Simulation summary

[r²SCAN ΔSCF] diamond-cubic Ge [Fd-3m], Au on Ge's site, at the measured lattice, charge +1, atom: Ge with 3 Ge at 2.42 to 2.47 Å and 1 Au at 2.48 Å, 2.5 Å from the defect (remark: such values missed their lab check; the ground state's spin is unsure; one k-point can split like atoms by about 0.3 eV): initial-state component of the germanium 2p XPS chemical shift, referenced to the defect-free host = 0.12 eV
[PBEsol ΔSCF on HSE06 geometries] coherently strained Si0.5Ge0.5 on (001) silicon, Ge atom (bonded to 4 Si at 2.39 to 2.40 Å; 3.8 Å from the defect's centre; 0.7 Å into the Si0.5Ge0.5 from the interface) at a Si vacancy (charge -1; spin moment 1 μB; 3.5 Å into the Si0.5Ge0.5 from the interface) in a stack (remark: atoms' shifts narrowly missed their lab check; one small model of the interface): initial-state (IS) core-level shift ΔEIS of Ge 2p, with the mean binding energy inside the defect-free Si0.5Ge0.5 taken as zero = -0.33 eV, contribution of final-state effects to the germanium 2p XPS peak shift from the mean position inside the Si0.5Ge0.5 without the defect = -0.02 eV